First-principles data

| compound | space group | theory | atomic volume [Å³/atom] |
|---|---|---|---|
| PdPtSe2S2 | Pc | rev-vdW-DF2 | 21.1 |
| MgCu2ZnO4 (magnesium copper zinc oxide) | Pmmm | PBEsol | 9.3 |